MACE-MPA-0 (machine-learned potential) gives Sn$_{2}$Pb$_{2}$S$_{3}$Te [Pmmm] a volume of 28 Å³ per atom.